* CaPtSi in No. 14: r2SCAN optical reflectivity R at 450 nm 49 %, optical reflectivity R at 550 nm 50 %, optical reflectivity R at 633 nm 55 %, optical reflectivity R at 650 nm 55 %